Simulation summary

dissociation of [Ni(C2H5O7P2)(H2O)4]⁻ into [Ni(C2H4O7P2)(H2O)4]²⁻ and H⁺ in water, ligand, in any protonation state: 1-hydroxyethane-1,1-diphosphonate by ωB97M-V/SMD//B3LYP-D4 with no outer waters and a literature proton hydration energy (remark: this method missed its lab check; the method's mean absolute error on like measurements is 4.1 log units) → pKa (25 °C) 8.5, ΔG° of reaction at 25 °C 48.5 kJ/mol